Calculated properties

Crystal	Symmetry	Theory	Remark	Formation enthalpy [eV per atom]
tetragonal ZrWGe₂Si₂	P4mm	DFT-r2SCAN	-	-0.2
tetragonal MnCo₅Sb	P4/mmm	DFT (LDA)	doubtful: it includes the strain energy of another functional's geometry	0.0
ScNiGa5	P4/mmm	DFT (LDA)	-	-0.5
tetragonal Fr₂GeCl₄	I4/mmm	MS0	-	-1.6
tetragonal TaCoPtZn	I-4m2	vdW-DF	-	-0.4
CoNiGeSi3	R3m	DFT-HSE06	-	-0.3
rhombohedral SrMgGa₂	R3m	DFT-PBEsol	-	-0.3
hexagonal MgCu₂Zn₃	P6/mmm	DFT-HSE06	-	-0.1